At the r²SCAN ΔSCF on r²SCAN+rVV10 geometries level, a surface Zn atom (bonded to 3 O, and to C of the adsorbate; 1.7 Å below the adsorbate-free surface's top heavy atom) beside reacted AlMe3 (split into C2H6Al (on O and Zn) and CH3 (on In)) on bare non-crystalline InGaZnO$_{4}$ (adsorption density 0.86 nm⁻²) (remark: its lab check passed, but had no case like this; one small patch, and a learned potential made the glass; its calibration, in a metal, may not carry over; other products may be lower) shows a core-level Zn 2p3/2 binding energy (from the vacuum level of the adsorbate-free surface, calibrated to one measured line) of 1028.01 eV.